Calculated properties

amorphous 1:4:1 indium-gallium-zinc oxide, O atom (bonded to 2 Ga and 1 Zn; 2.62 Å from the defect) at an O vacancy holding two H (charge 0; as two H on metals; the missing O was bonded to 2 Ga and 1 Zn; nearest metals Ga at 1.8 Å, Ga at 2.4 Å, Zn at 2.6 Å, Ga at 3.0 Å and Ga at 3.6 Å) / r²SCAN (remark: such values missed their lab check; a learned potential made the glass; includes a lasting rearrangement of the glass) / quadrupole coupling C_Q of ¹⁷O 5.54 MHz / field-gradient asymmetry η 0.36
amorphous 1:3:2 indium-gallium-zinc oxide, O atom (bonded to 1 In, 1 Ga and 1 Zn at 1.88 to 2.21 Å), sample 6, generated by quenching, no defect introduced / r2SCAN with semicore states (remark: such values missed their lab check; a learned potential made the glass) / quadrupole coupling C_Q of ¹⁷O -3.65 MHz
amorphous In-Ga oxide (In:Ga = 2:1), O atom (bonded to 4 In at 2.10 to 2.27 Å), defect-free, quenched sample 8 / LAK on r2SCAN geometries (remark: such values missed their lab check; a learned potential made the glass) / quadrupole coupling C_Q of ¹⁷O -1.59 MHz
amorphous 3:2:1 indium-gallium-zinc oxide, O atom (bonded to 2 In and 1 Zn; to 2 In, 1 Ga and 1 Zn without the defect; 3.51 Å from the defect) at interstitial H (charge +1; as a hydroxyl; nearest metals Ga at 2.5 Å, In at 2.6 Å, In at 2.7 Å, In at 2.8 Å and In at 2.8 Å) / LAK on r2SCAN geometries (remark: such values missed their lab check; a learned potential made the glass) / quadrupole coupling C_Q of ¹⁷O 3.83 MHz
amorphous 2:1:2 indium-gallium-zinc oxide, O atom (bonded to 2 Ga and 1 Zn; 3.00 Å from the defect) at an O vacancy (charge +2; the missing O was bonded to 2 In, 1 Ga and 1 Zn; nearest metals Zn at 2.0 Å, Ga at 2.5 Å, In at 2.6 Å, In at 2.7 Å and Ga at 2.8 Å) / HSE06 on r2SCAN geometries (remark: such values missed their lab check; a learned potential made the glass) / quadrupole coupling C_Q of ¹⁷O 5.64 MHz
amorphous ternary oxide containing indium and zinc in a mole ratio of 5 to 1, O atom (neighbours Zn at 2.06 Å (which has 4 O), In at 2.17 Å (5 O), In at 2.22 Å (6 O), In at 2.33 Å (5 O); 2.49 Å from the defect) at an O vacancy (charge 0; the missing O was bonded to 3 In and 1 Zn; nearest metals In at 2.1 Å, Zn at 2.1 Å, In at 2.1 Å, In at 2.4 Å and In at 3.8 Å) / LAK on r2SCAN geometries (remark: such values missed their lab check; a learned potential made the glass; it may ionize in a larger cell) / quadrupole coupling C_Q of ¹⁷O 4.01 MHz / field-gradient asymmetry η 0.20
amorphous 3:1:2 indium-gallium-zinc oxide, O atom (bonded to 3 In and 1 Zn; 3.57 Å from the defect) at an O vacancy (charge +2; the missing O was bonded to 4 In; nearest metals In at 2.3 Å, In at 2.4 Å, In at 2.5 Å, In at 2.6 Å and Ga at 3.5 Å) / HSE06 on r2SCAN geometries (remark: such values missed their lab check; a learned potential made the glass) / quadrupole coupling C_Q of ¹⁷O -1.88 MHz
amorphous 2:1:1 indium-gallium-zinc oxide, O atom (bonded to 1 In, 1 Ga and 1 Zn; 2.67 Å from the defect) at interstitial H (charge -1; as a hydroxyl; nearest metals Ga at 2.4 Å, In at 2.5 Å, Ga at 2.7 Å, Zn at 2.7 Å and In at 2.7 Å) / HSE06 on r2SCAN geometries (remark: such values missed their lab check; a learned potential made the glass; metals trap two of the electrons, and in HSE06 such forms are almost never as stable as charge +1; includes a lasting rearrangement of the glass) / quadrupole coupling C_Q of ¹⁷O 5.66 MHz
amorphous 2:1:3 indium-gallium-zinc oxide, O atom (bonded to 2 In and 1 Ga; 3.17 Å from the defect) at an O vacancy holding one H (charge -1; as H on metal; the missing O was bonded to 2 In, 1 Ga and 1 Zn; nearest metals In at 1.8 Å, In at 2.2 Å, Ga at 2.4 Å, Zn at 2.8 Å and Zn at 3.4 Å) / LAK on r2SCAN geometries (remark: such values missed their lab check; a learned potential made the glass; it may ionize in a larger cell; metals trap two of the electrons, and in HSE06 such forms are almost never as stable as charge +1; includes a lasting rearrangement of the glass) / quadrupole coupling C_Q of ¹⁷O 4.87 MHz
amorphous InGaZnO4 of low density (5.24 g/cm³), O atom (bonded to 2 In and 1 Zn; 3.98 Å from the defect) at interstitial H (charge +1; as a hydroxyl; nearest metals Zn at 2.4 Å, Zn at 2.4 Å, Zn at 2.7 Å, In at 2.8 Å and Ga at 2.9 Å) / LAK on r2SCAN geometries (remark: such values missed their lab check; a learned potential made the glass; includes a lasting rearrangement of the glass) / quadrupole coupling C_Q of ¹⁷O 4.67 MHz
amorphous ternary oxide containing indium and zinc in a mole ratio of 1 to 5, O atom (bonded to 2 In and 2 Zn; 3.28 Å from the defect) at two interstitial H from a split H2 (charge 0; as one H on metal and a hydroxyl; the metals nearest to either H are Zn at 1.6 Å, Zn at 2.4 Å, Zn at 2.5 Å, In at 2.6 Å and In at 2.7 Å) / r²SCAN (remark: such values missed their lab check; a learned potential made the glass; includes a lasting rearrangement of the glass) / quadrupole coupling C_Q of ¹⁷O -3.11 MHz / field-gradient asymmetry η 0.55
amorphous In-Zn oxide (In:Zn = 1:3), O atom (bonded to 1 In and 4 Zn; to 4 Zn without the defect; 2.58 Å from the defect) at interstitial H (charge -1; as H on metal; nearest metals Zn at 1.5 Å, Zn at 1.8 Å, Zn at 2.1 Å, Zn at 2.7 Å and Zn at 3.1 Å) / HSE06 on r2SCAN geometries (remark: such values missed their lab check; a learned potential made the glass; usually not the lowest form at this charge) / quadrupole coupling C_Q of ¹⁷O 2.71 MHz